Calculated properties

| crystal | space group | theory | DOS at the Fermi level [per eV per atom] |
|---|---|---|---|
| Yb3YS6 | P21/m | r²SCAN | 0.54 |
| YbAuGaAl2 | I4mm | r²SCAN | 0.50 |
| B2Ir3U | P6/mmm | r²SCAN | 0.37 |
| In5RhSc6 | Cmmm | r²SCAN | 0.53 |